Calculations on NaGaCr2O8 (C2/m) with r²SCAN yield a √⟨u_a²⟩ of Cr at 298 K of 0.095 Å, an rms displacement of Cr along the b axis at 298 K of 0.075 Å, an rms vibrational amplitude of chromium in the c direction at 298 K of 0.093 Å, a √⟨u_a²⟩ of O at 298 K of 0.125 Å, an rms displacement of O along the b axis at 298 K of 0.108 Å and an rms vibrational amplitude of oxygen in the c direction at 298 K of 0.119 Å.

Calculations on BaCo(SO4)2 (P-1) with r2SCAN+U and HSE06 yield an ε<sub>inf</sub> of 2.61, a phonon contribution to the static permittivity of 6.20, a RI of 1.62, a birefringence Δn of 0.035, a normal-incidence reflectance below the band gap of 0.055 and an electronic polarizability α<sub>e</sub> of 14.0 Å³ per formula unit.

With PBEsol + SOC, we obtain for Pt<sub>2</sub>MgCa<sub>2</sub> (Immm, orthorhombic) an a-axis plasma energy of 5.0 eV, a plasma energy ħω_p in the b direction of 4.7 eV and a c-axis plasma frequency of 3.9 eV.

Calculations on K2P2S6 (Immm) with r2SCAN + SOC yield an undoped thermopower at 900 K with ∇T along a of 191 μV/K, an undoped b-axis Seebeck coefficient at 900 K of -702 μV/K and a c-axis Seebeck coefficient α<sub>c</sub> (undoped, T = 900 K) of -363 μV/K.